First-principles data

Q: What does r2SCAN+rVV10 give for Rb₂KAu₃Bi₂ (R3̄m, rhombohedral)?
A: The electron eff. mass (ab plane) is 0.19 m_e and the electron mass parallel to the c-axis is 3.1 m_e.

Task: estimate the r2SCAN result for ScNpMoO₆ (P4₂nm, tetragonal).
Answer: electron eff. mass (ab plane) 3.6 m_e and electron mass parallel to the c-axis 4.6 m_e

Task: estimate the r2SCAN result for CsTi₂(PO₃F)₂(PO₄)F₂ (P2/c, monoclinic).
Answer: b-axis electron effective mass 5.0 m_e and electron mass parallel to the c-axis 5.5 m_e

Q: What does r2SCAN+rVV10 give for Sr₄SbSe₂Cl (I4/mmm, tetragonal)?
A: The electron eff. mass (ab plane) is 0.38 m_e and the electron mass parallel to the c-axis is 0.42 m_e.

Q: What does r2SCAN+rVV10 give for 6H-CdI2 (P3m1)?
A: The electron eff. mass (ab plane) is 0.46 m_e and the electron mass parallel to the c-axis is 1.0 m_e.

Q: What does r2SCAN+U give for Mn₄SnO₈ (C2/m, monoclinic)?
A: The b-axis electron effective mass is 1.0 m_e, the conduction-band effective mass at 18° from [101] is 3.3 m_e and the conduction-band effective mass at 14° from [101̄] is 24 m_e.

Q: What does r2SCAN+rVV10 give for C₁₇H₁₄CoN₂O₄ (P1̄, triclinic)?
A: The electron effective mass along a direction 14° from the reciprocal axis c* is 1.2 m_e, the electron m* at 14° relative to the a axis is 3.3 m_e and the conduction-band effective mass along the ac-plane normal is 38 m_e.

Q: What does r2SCAN give for Cs2CuH5 (I4mm)?
A: The electron eff. mass (ab plane) is 0.93 m_e and the electron mass parallel to the c-axis is 2.9 m_e.

Task: estimate the r2SCAN result for KLi₆TaO₆ (R3̄m, rhombohedral).
Answer: electron eff. mass (ab plane) 4.9 m_e and electron mass parallel to the c-axis 3.6 m_e

Task: estimate the r2SCAN+rVV10 result for PdSe₄S₂Br₂ (P1̄, triclinic).
Answer: conduction-band effective mass at 19° from [11̄0] 0.40 m_e, conduction-band effective mass at 9° from [011̄] 2.5 m_e and electron m* at 31° relative to the a axis 14 m_e

Q: What does r2SCAN+rVV10 give for Ba₆P₂NBr₃ (C2/m, monoclinic)?
A: The conduction-band effective mass at 8° from [101] is 0.54 m_e, the b-axis electron effective mass is 0.61 m_e and the conduction-band effective mass at 4° from [101̄] is 0.66 m_e.

Q: What does r2SCAN give for TlGa₂F₉ (P321, trigonal)?
A: The electron eff. mass (ab plane) is 0.68 m_e and the electron mass parallel to the c-axis is 0.66 m_e.